DFT results

PET-OMAD-S (machine-learned potential) predicts that Y6InGaN8 (C2/m) has a shear modulus (Hill average) of 75.42 GPa, a Young's modulus (Hill average) of 196.2 GPa, a Poisson's ratio (Hill average) of 0.301, a longitudinal speed of sound in a polycrystal of 6.426 km/s, a transverse speed of sound in a polycrystal of 3.429 km/s and an elastic Debye temperature of 479.8 K.
PET-OMat-S (machine-learned potential) gives CrRu$_{4}$NbN$_{6}$ (P$\bar{3}$m1) a shear modulus (Hill average) of 70.87 GPa, a Young's modulus (Hill average) of 196.0 GPa, an elastic constant C11 of 444.6 GPa, an elastic constant C12 of 305.4 GPa, an elastic constant C13 of 176.2 GPa and an elastic constant C33 of 361.4 GPa.
MACE-MPA-0 (machine-learned potential) gives NiAl$_{5}$ (R$\bar{3}$c) a shear modulus (Hill average) of 20.43 GPa, a Young's modulus (Hill average) of 57.23 GPa, an elastic constant C11 of 135.7 GPa, an elastic constant C12 of 83.75 GPa, an elastic constant C13 of 80.68 GPa and an elastic constant C33 of 110.7 GPa.
PET-OMat-S (machine-learned potential) predicts that W$_{4}$Ni$_{3}$ (Fmm2) has a shear modulus (Hill average) of 78.27 GPa, a Young's modulus (Hill average) of 212.0 GPa, a Poisson's ratio (Hill average) of 0.354, a longitudinal speed of sound in a polycrystal of 4.727 km/s, a transverse speed of sound in a polycrystal of 2.247 km/s and an elastic Debye temperature of 312.6 K.
PET-OMat-S+D3(BJ) (machine-learned potential) predicts that BiAgSeTe (R3m) has a shear modulus (Hill average) of 21.12 GPa, a Young's modulus (Hill average) of 56.48 GPa, an elastic constant C11 of 91.65 GPa, an elastic constant C12 of 43.44 GPa, an elastic constant C13 of 45.91 GPa and an elastic constant C33 of 69.64 GPa.
PET-OMat-S (machine-learned potential) predicts that Ru$_{3}$Co$_{6}$Cu$_{5}$ (P3m1) has a shear modulus (Hill average) of 81.82 GPa, a Young's modulus (Hill average) of 212.7 GPa, an elastic constant C11 of 311.3 GPa, an elastic constant C12 of 133.6 GPa, an elastic constant C13 of 100.6 GPa and an elastic constant C33 of 305.5 GPa.
PET-MAD-S 1.6 (machine-learned potential) predicts that Ga2AlSb3 (P3m1) has a shear modulus (Hill average) of 27.33 GPa, a Young's modulus (Hill average) of 69.27 GPa, an elastic constant C11 of 91.60 GPa, an elastic constant C12 of 31.20 GPa, an elastic constant C13 of 25.78 GPa and an elastic constant C33 of 97.64 GPa.
MACE-MPA-0 (machine-learned potential) gives Bi$_{4}$SbO$_{4}$Br (C2/m) a shear modulus (Hill average) of 27.55 GPa and a Young's modulus (Hill average) of 72.71 GPa.
MACE-MPA-0 (machine-learned potential) gives TiFeCoNi (Pmm2) a shear modulus (Hill average) of 52.96 GPa, a Young's modulus (Hill average) of 143.9 GPa, a Poisson's ratio (Hill average) of 0.358, a longitudinal speed of sound in a polycrystal of 5.675 km/s, a transverse speed of sound in a polycrystal of 2.667 km/s and an elastic Debye temperature of 386.8 K.
PET-OMat-S (machine-learned potential) predicts that Al$_{2}$Sc$_{2}$InN$_{5}$ (C2/m) has a shear modulus (Hill average) of 130.4 GPa and a Young's modulus (Hill average) of 319.8 GPa.
MACE-MPA-0 (machine-learned potential) predicts that ZnSiSb$_{2}$ (R3m) has a shear modulus (Hill average) of 13.98 GPa, a Young's modulus (Hill average) of 38.04 GPa, an elastic constant C11 of 71.16 GPa, an elastic constant C12 of 41.62 GPa, an elastic constant C13 of 28.48 GPa and an elastic constant C33 of 70.84 GPa.
PET-OMAD-S (machine-learned potential) gives Ge$_{3}$P$_{4}$ (P6$_{3}$/m) a shear modulus (Hill average) of 20.73 GPa, a Young's modulus (Hill average) of 54.49 GPa, an elastic constant C11 of 75.80 GPa, an elastic constant C12 of 40.85 GPa, an elastic constant C13 of 32.08 GPa and an elastic constant C33 of 78.86 GPa.